First-principles data

With DFT (LDA), we obtain for a sheet of Nb2S3Te (+1.6% uniaxial strain along a shortest lattice vector, other dimensions held) a calculated band gap Eg of 0.0 eV.
With DFT (r2SCAN), we obtain for orthorhombic Ag3NbSe2Te2 (space group Fmm2, No. 42) (in the unit cell of K3NbSe2Te2) a directionally averaged hole effective mass (harmonic mean) of 0.728 m_0.